gamma-Ca2SiO4 (space group Pnma)
functional: HSE06@PBE
theoretical VBM–CBM gap: 6.05 eV